1. gaseous Te(OH)(OtBu), name: (tert-butoxo)(hydroxo)tellurium: G0W0@ωB97X-D3(BJ)//ωB97X-D3(BJ) (remark: not checked against measurements) binding energy of occupied level 8, counted from the highest, with levels of like energy grouped 13.3 eV, binding energy of occupied level 9, counted from the highest, with levels of like energy grouped 14.2 eV, binding energy of occupied level 10, counted from the highest, with levels of like energy grouped 15.3 eV, binding energy of occupied level 11, counted from the highest, with levels of like energy grouped 15.5 eV, binding energy of occupied level 12, counted from the highest, with levels of like energy grouped 15.6 eV, binding energy of occupied level 13, counted from the highest, with levels of like energy grouped 16.4 eV
2. gaseous SnF4(PH3), name: tetrafluoro(phosphine)tin: G0W0@ωB97X-D3(BJ)//ωB97X-D3(BJ) (remark: not checked against measurements) binding energy of occupied level 8, counted from the highest, with levels of like energy grouped 35.6 eV, binding energy of occupied level 9, counted from the highest, with levels of like energy grouped 36.2 eV
3. gaseous GaFI2, name: fluorodiiodogallium: G0W0@ωB97X-D3(BJ)//ωB97X-D3(BJ) (remark: not checked against measurements) binding energy of occupied level 8, counted from the highest, with levels of like energy grouped 21.5 eV, binding energy of occupied level 9, counted from the highest, with levels of like energy grouped 22.0 eV, binding energy of occupied level 10, counted from the highest, with levels of like energy grouped 28.0 eV, binding energy of occupied level 11, counted from the highest, with levels of like energy grouped 35.7 eV
4. gaseous AlMe3(AsH3), name: (arsine)trimethylaluminium: G0W0@ωB97X-D3(BJ)//ωB97X-D3(BJ) (remark: not checked against measurements) binding energy of occupied level 8, counted from the highest, with levels of like energy grouped 21.2 eV, binding energy of occupied level 9, counted from the highest, with levels of like energy grouped 21.4 eV, binding energy of occupied level 10, counted from the highest, with levels of like energy grouped 21.8 eV